First-principles data

* rutile TiO2 (P42/mnm), vacancy of O, charge 0, spin 1, about C1 symmetry, nucleus: O with 3 Ti at 1.75 to 2.03 Å, 5.78 Å from the atom with the most spin: hybrid DFT (HSE06) net p spin on the atom (in its PAW sphere) -0.009 electrons